Task: estimate the r2SCAN+SOC result for tetragonal ordered In0.6Ga0.4Te(110) [#139] (9.1 Å thin film) (remark: doubtful: it includes the strain energy of another functional's geometry).
Answer: E_surf 0.24 J/m²

Task: estimate the r2SCAN+D3(BJ) result for orthorhombic ordered Sc0.6Ga0.4N(010) [#71] (8.9 Å thin film).
Answer: E_surf 1.41 J/m²

Task: estimate the LDA result for orthorhombic MgZrRh(001) [#62] (4.1 Å thin film) (remark: doubtful: it includes the strain energy of another functional's geometry).
Answer: E_surf 2.03 J/m²

Task: estimate the vdW-DF3-opt2 result for the (100) surface of Cu2ZnO3 [Pmmn] (7.8 Å film) (remark: doubtful: it includes the strain energy of another functional's geometry).
Answer: E_surf 0.90 J/m²

Task: estimate the HSE06 result for orthorhombic TaPt2(001) [#62] (17.0 Å thin film) (remark: doubtful: it includes the strain energy of another functional's geometry).
Answer: E_surf 2.19 J/m²

Task: estimate the SOGGA result for rock-salt cadmium oxide(001) (11.8 Å thin film).
Answer: E_surf 0.70 J/m²
Measurements on CdO (Fm-3m) find a mean surface energy of 0.5 J/m² (rough surface enthalpy from heat of dissolution of powder, heat of solution calorimetry).

Q: What does PBEsol give for double perovskite Ca2FeOsO6(010) [#14] (5.5 Å thin film) (remark: doubtful)?
A: The E_surf is 1.21 J/m².

Q: What does PBEsol give for hexagonal LuCuIn(10-10) [#189] (6.3 Å thin film)?
A: The E_surf is 1.58 J/m².